When tetragonal Ti-Pt-Ga compound Ti2Pt3Ga [P4/mmm, No. 123] is calculated with MACE-MPA-0 (machine-learned potential), the volume is 15.7 Å³/atom.

When hexagonal NbB2 is calculated with PBEsol, the volume is 9.1 Å³/atom.

We ran HSE06+D3(BJ) on triclinic GaTeH [P1, No. 1] and found that its volume is 23.7 Å³/atom.

We ran HISS on tetragonal Cs2PbCl2At2 [I4/mmm, No. 139] (at 1.5 GPa) and found that its volume is 41.7 Å³/atom.